Calculated properties

Ba4Zr2SnPbO12 (I4/mmm) by PBEsol -> mixing energy relative to Ba2ZrSnO6 and Ba2ZrPbO6 in the P4/mmm structure -1.321 meV atom⁻¹
Ba3EuO4 (#221) by MACE-MPA-0 (machine-learned potential) -> bulk modulus 70 GPa
Y2AuCuSb4 (P-4m2), neutral Au-on-Sb antisite (site 3 of 3), 32-atom cell, from the pure elements by PET-OMat-S (machine-learned potential) -> defect formation enthalpy ΔHf 0.4 eV
cuprous iodide (CuI) (#156), isolated sheet, number of layers: 1 by PBE+D3(BJ) -> IP 4.7 eV; vs experiment: CuI (F-43m): ionisation energy 6 eV (photoemission threshold)
HfSnO4 (100) (#65), 6.8 Å slab by PBEsol -> surface formation energy 0.9 J/m^2
HfPtSe2Te2 (#6) by PBE+D3(BJ) -> ΔEf -0.6 eV/atom
AgPdMn2As2 (P-4m2), (001) surface, 13.0 Å film by PBEsol (remark: not the ground state) -> work function 4.2 eV
Al2AsSb (11-20) (#160), 12.7 Å slab by PBEsol (remark: doubtful: it includes the strain energy of another functional's geometry) -> surface formation energy 0.6 J/m^2
Mg3CdO4 (#221) by PBE+D3(BJ) -> Debye temperature from elastic constants 664.3 K
Ba3SnS5 (#140), neutral Ba vacancy (V_Ba) (8-fold site), 36-atom simulation cell by PBEsol0 -> calculated largest energy gap near the Fermi level 2.117 eV, calculated energy separation between the highest filled and lowest empty states 1.103 eV, maximum spin magnetic moment on a single atom 0.252 μ_B
delafossite CuAlO2 (R-3m), Au substituting for Al, 1 in 7 by HSE06 (remark: doubtful) -> calculated largest energy gap near the Fermi level 1.715 eV
WMoSe2Te2 (P-6m2), neutral Li interstitial, 24-atom cell by HSE06 (remark: doubtful) -> M_tot per cell 1 μ_B